DFT results

Calculations on a F_i center in TiTaN2 in I4_1/amd (other low-energy F position, neighbour shell 2 Ti/1 Ta/4 N, with host N displaced from ideal sites, 0.78 Å from the nearest ideal N site) with r²SCAN (remark: the real crystal is probably full of vacancies, unlike this ideal one) yield a d_min(F-Ti) of 2.03 angstrom, a d_min(F-Ta) of 2.12 angstrom and a d_min(F-N) of 2.17 angstrom.